Calculated properties

We ran r2SCAN on HSE06 geometries on O on N's site next to a vacancy of Al in wurtzite AlN (space group P63mc) (charge +1, spin 3/2, about Cs symmetry, nucleus: Al with 4 N at 1.87 to 1.88 Å, 1.88 Å from the atom with the most spin, mean of 2 alike, the lower in isotropic coupling's size of 2 such) (remark: a state with opposed spins is lower; the ground state is unsure) and found that its quadrupole coupling constant CQ(²⁷Al) is -2.93 MHz and its local spin population from Voronoi analysis is -0.001 electrons.
We ran r2SCAN on HSE06 geometries on an oxygen–aluminum divacancy in θ-aluminum oxide (space group C2/m) (charge 0, spin 1/2, on the Al site with 4 O at a mean 1.77 Å and the O site with 3 Al at a mean 1.83 Å, about Cs symmetry, nucleus: Al with 4 O at 1.73 to 1.80 Å, 3.37 Å from the atom with the most spin, mean of 2 alike) and found that its quadrupole coupling constant CQ(²⁷Al) is 7.51 MHz and its local spin population from Voronoi analysis is 0.000 electrons.